Simulation summary

According to ωB97M-V//r2SCAN+rVV10, the reaction SiH4(g) + H* → SiH3* + H2(g) (exchange with a surface group; the molecule's Si atom gives one of its own H atoms to the leaving group, and takes the surface's) at a surface Si atom on H-covered Si(001)-2×1, strained by −3.0% in its plane (2.22 nm² cell) (remark: not checked against measurements) has a ΔE_ads before reaction (negative if bound) of -0.19 eV, a reaction energy after desorption of the gaseous product, relative to the separated reactants of -0.09 eV, an E_rxn with the gaseous product still adsorbed, relative to the separated reactants of -0.15 eV and a ΔE_des of the gaseous product of 0.06 eV.
At the rev-vdW-DF2//r2SCAN+rVV10 level, the reaction O-Si(nPr)Cl2* + H2O → O-Si(nPr)Cl(OH)* + HCl (co-reactant's ligand exchange; following O-H* + Si(nPr)Cl3 → O-Si(nPr)Cl2* + HCl; the grafted Si is bonded to one O of the surface) on α-cristobalite SiO2(101) with 4.9 single silanols per nm² (1.63 nm² cell) (remark: not checked against measurements) shows a ΔE_ads before reaction (negative if bound) of -0.54 eV, a reaction energy after desorption of the gaseous product, relative to the separated reactants of -0.27 eV, an E_rxn at the most stable site found (separated products vs. separated reactants) of -0.33 eV, an E_rxn with the gaseous product still adsorbed, relative to the separated reactants of -0.73 eV and a ΔE_des of the gaseous product of 0.46 eV.